DFT results

[PBE] Sr2ZrSnO6 (space group C2/m), +1.5% biaxial strain in the (001) plane: maximum distance from Sn to its first-shell neighbors = 2.102 Å, εzz (z normal to the (001) plane) = -1.076 %
[r2SCAN] Au3Cu3Sn2 (space group No. 38), -3% uniaxial strain parallel to [010]: maximum distance from Sn to its first-shell neighbors = 3.303 Å, average strain perpendicular to the loading direction = 1.264 %
[PBEsol] Ba2TiSnO6 (space group Amm2), +0.8% uniaxial strain along [100]: maximum distance from Sn to its first-shell neighbors = 2.102 Å, average strain perpendicular to the loading direction = -0.249 %
[r2SCAN] Sn5Ge7 (space group No. 5), (010)-plane biaxial strain: -1.5%: maximum distance from Sn to its first-shell neighbors = 2.865 Å, εzz (z normal to the (010) plane) = 0.963 %
[PBEsol] ordered Sn0.4Si0.6 (space group No. 8), (001)-plane biaxial strain: -1%: maximum distance from Sn to its first-shell neighbors = 2.793 Å, εzz (z normal to the (001) plane) = 0.802 %
[r2SCAN] Rh2Sn (space group No. 62), -1% uniaxial strain parallel to [010]: maximum distance from Sn to its first-shell neighbors = 2.934 Å, average strain perpendicular to the loading direction = 0.432 %
[r2SCAN] SnGa4Se7 (space group No. 7), +1% uniaxial strain parallel to [001]: maximum distance from Sn to its first-shell neighbors = 3.097 Å, average strain perpendicular to the loading direction = -0.197 %
[r2SCAN] α-PbO2-type stannic oxide (space group No. 60): maximum distance from Sn to its first-shell neighbors = 2.107 Å
[rev-vdW-DF2] Sn7ZnO8 (space group No. 8), -2% uniaxial strain parallel to [100]: maximum distance from Sn to its first-shell neighbors = 2.408 Å, average strain perpendicular to the loading direction = 0.456 %
[PBE] AuCuPb4Sn4 (space group No. 5), (001)-plane biaxial strain: +2%: maximum distance from Sn to its first-shell neighbors = 3.538 Å, εzz (z normal to the (001) plane) = -1.883 %
[r2SCAN] SnSi4CGe4 (space group Cm), +0.8% biaxial strain in the (001) plane: maximum distance from Sn to its first-shell neighbors = 2.250 Å, εzz (z normal to the (001) plane) = -0.467 %
[PBE] HfSnO4 (space group No. 65), +1% uniaxial strain parallel to [100]: maximum distance from Sn to its first-shell neighbors = 2.120 Å, average strain perpendicular to the loading direction = -0.140 %
[LDA] Ti3SnO8 (space group C2/m), -1.2% biaxial strain in the (001) plane: maximum distance from Sn to its first-shell neighbors = 2.039 Å, εzz (z normal to the (001) plane) = 1.532 %
[r2SCAN] ordered SnS1.5Se0.5 (space group No. 44), (001)-plane biaxial strain: +1.5%: maximum distance from Sn to its first-shell neighbors = 2.719 Å, εzz (z normal to the (001) plane) = -1.356 %
[PBEsol] SnSi2O6 (space group No. 21), (001)-plane biaxial strain: +1.6%: maximum distance from Sn to its first-shell neighbors = 1.931 Å, εzz (z normal to the (001) plane) = -2.186 %
[PBE] Mn2HgSn (space group No. 47), (100)-plane biaxial strain: +3%: maximum distance from Sn to its first-shell neighbors = 3.156 Å, εzz (z normal to the (100) plane) = -3.032 %
[PBE] Zn2HfSnN4 (space group No. 7), external pressure of 8 GPa: maximum distance from Sn to its first-shell neighbors = 2.064 Å, ΔV/V0 = -5.096 %
[PBEsol] MgSnH3 (space group No. 63), external pressure of 4 GPa: maximum distance from Sn to its first-shell neighbors = 2.434 Å, ΔV/V0 = -8.292 %
[PBEsol] ordered Sn0.25Si0.25Ge0.5 (space group No. 8), (100)-plane biaxial strain: -2%: maximum distance from Sn to its first-shell neighbors = 2.643 Å, εzz (z normal to the (100) plane) = 1.468 %
[PBE] GeSnO3 (space group No. 38), external pressure of 2.5 GPa: maximum distance from Sn to its first-shell neighbors = 2.170 Å, ΔV/V0 = -2.078 %
[r2SCAN] eta-AuSn4 (space group No. 68), (001)-plane biaxial strain: -0.5%: maximum distance from Sn to its first-shell neighbors = 3.060 Å, εzz (z normal to the (001) plane) = 0.377 %
[PBE+D3(BJ)] Sn3S2Se4 (space group No. 12), (100)-plane biaxial strain: +0.5%: maximum distance from Sn to its first-shell neighbors = 2.728 Å, εzz (z normal to the (100) plane) = -0.509 %
[PBEsol] Ag5CuSn2 (space group No. 6), +0.5% uniaxial strain parallel to [100]: maximum distance from Sn to its first-shell neighbors = 3.009 Å, average strain perpendicular to the loading direction = -0.186 %
[PBE] SnBi (space group No. 64), -2.25% uniaxial strain parallel to [010]: maximum distance from Sn to its first-shell neighbors = 3.745 Å, average strain perpendicular to the loading direction = 0.837 %